DFT-PBEsol gives Ti4CN2 [I4/mmm] a near-Fermi-level density of states (DOS, window half-width ≈ 0.2 eV) of 0.588 states/eV per atom, a G_Hill of 137.1 GPa, an E_Hill of 345.4 GPa, a C12 of 158.0 GPa, a C13 of 121.3 GPa and a C33 of 436.5 GPa.
DFT-PBEsol gives V3W5 [#229] (in the Ta3W5 lattice) a near-Fermi-level density of states (DOS, window half-width ≈ 0.2 eV) of 0.677 states/eV per atom.
LAK predicts that Ru [Fm-3m] has a near-Fermi-level density of states (DOS, window half-width ≈ 0.2 eV) of 1.094 states/eV per atom, an average vF of 6.817 10⁵ m/s and an E − E_hcp of 118.6 meV per atom.
mBEEF predicts that Ti6O [#162] (uniaxially strained by +2% along [11-20]) has a near-Fermi-level density of states (DOS, window half-width ≈ 0.2 eV) of 0.702 states/eV per atom, a strain-induced change in total energy of 3.130 meV per atom and a uniaxial stress (tension positive) of 3.472 GPa.
OFR2 predicts that Hf4AsSnN2 [#187] (in the Hf4AuSnN2 lattice) has a near-Fermi-level density of states (DOS, window half-width ≈ 0.2 eV) of 0.389 states/eV per atom.
DFT-PBEsol predicts that W3IrPt2 [#123] (remark: doubtful: the average over energy may be far from the value at the Fermi level itself, and can even change the other way) has a near-Fermi-level density of states (DOS, window half-width ≈ 0.2 eV) of 0.689 states/eV per atom.
DFT-PBEsol predicts that Al3RhGa2 [#71] has a near-Fermi-level density of states (DOS, window half-width ≈ 0.2 eV) of 0.246 states/eV per atom, a G_Hill of 41.95 GPa, an E_Hill of 111.1 GPa, a Poisson's ratio (Hill) of 0.324, an isotropic aggregate VP of 5.341 km s⁻¹ and a vt (polycrystal) of 2.724 km s⁻¹.
DFT-PBEsol gives ordered Ga0.5Al1.5NAs [#8] a near-Fermi-level density of states (DOS, window half-width ≈ 0.2 eV) of 0.044 states/eV per atom.
WC predicts that CoAlSi [P21/m] has a near-Fermi-level density of states (DOS, window half-width ≈ 0.2 eV) of 0.483 states/eV per atom.
DFT-HSE06 predicts that Ni4AgSb [#12] has a near-Fermi-level density of states (DOS, window half-width ≈ 0.2 eV) of 0.461 states/eV per atom.
rVV10 gives PbHgSeTe [#187] (in the SnHgSeTe lattice) a near-Fermi-level density of states (DOS, window half-width ≈ 0.2 eV) of 0.206 states/eV per atom.
HSE06+D3(BJ) gives AuF2 [#64] (uniaxial ε_[001] = +2%, ε⊥ = 0) a near-Fermi-level density of states (DOS, window half-width ≈ 0.2 eV) of 0.264 states/eV per atom, a strain-induced change in total energy of 0.801 meV per atom and a uniaxial stress (tension positive) of 0.829 GPa.
DFT-PBEsol predicts that Cr2Rh [Fd-3m] has a near-Fermi-level density of states (DOS, window half-width ≈ 0.2 eV) of 0.795 states/eV per atom, a G_Hill of 123.8 GPa, an E_Hill of 323.3 GPa, a C11 of 423.2 GPa, a C12 of 203.4 GPa and a C44 of 134.1 GPa.
rSCAN predicts that L13 Pt3Cu has a near-Fermi-level density of states (DOS, window half-width ≈ 0.2 eV) of 0.798 states/eV per atom.
r²SCAN+rVV10+SOC predicts that B2Al3P3Sb2 [R3m] has a near-Fermi-level density of states (DOS, window half-width ≈ 0.2 eV) of 0.111 states/eV per atom.
DFT-HSE06 gives AlB3P2As2 [#156] ((0001) in-plane biaxial strain of -2%) a near-Fermi-level density of states (DOS, window half-width ≈ 0.2 eV) of 0.161 states/eV per atom.
DFT-HSE06 predicts that SnSiC [Cm] has a near-Fermi-level density of states (DOS, window half-width ≈ 0.2 eV) of 0.220 states/eV per atom.
DFT (LDA) gives MoC [#63] a near-Fermi-level density of states (DOS, window half-width ≈ 0.2 eV) of 0.478 states/eV per atom and an average vF of 5.963 10⁵ m/s.
DFT-r2SCAN predicts that BaLaTi2O5 [P4/mmm] has a near-Fermi-level density of states (DOS, window half-width ≈ 0.2 eV) of 0.377 states/eV per atom.
DFT (LDA) predicts that MgRuIrGe [F-43m] has a near-Fermi-level density of states (DOS, window half-width ≈ 0.2 eV) of 0.400 states/eV per atom and an average vF of 6.442 10⁵ m/s.
r²SCAN+SOC predicts that HfZr2 [#191] (-1.5% (0001) biaxial strain, out-of-plane dimension fixed) has a near-Fermi-level density of states (DOS, window half-width ≈ 0.2 eV) of 0.679 states/eV per atom, an average vF of 4.007 10⁵ m/s, a strain-induced change in total energy of 8.474 meV per atom and an average in-plane stress (tensile positive) of -4.113 GPa.
r²SCAN+SOC predicts that Mg3Rh3In [R-3m] has a near-Fermi-level density of states (DOS, window half-width ≈ 0.2 eV) of 0.272 states/eV per atom.
DFT-HSE06 predicts that CaLa2GeN [#123] has a near-Fermi-level density of states (DOS, window half-width ≈ 0.2 eV) of 0.334 states/eV per atom, a G_Hill of 49.22 GPa, an E_Hill of 120.6 GPa, a C11 of 158.4 GPa, a C12 of 36.67 GPa and a C13 of 35.41 GPa.
DFT-PBEsol predicts that Cu2Co2PtNi [P4/mmm] (-0.5% biaxial strain in the (001) plane) has a near-Fermi-level density of states (DOS, window half-width ≈ 0.2 eV) of 1.108 states/eV per atom, a spin polarization P close to the Fermi level of -67.06 %, a maximum spin magnetic moment on a single atom of 1.716 μ_B, a strain-induced change in total energy of 0.348 meV per atom and an average in-plane stress (tensile positive) of -1.147 GPa.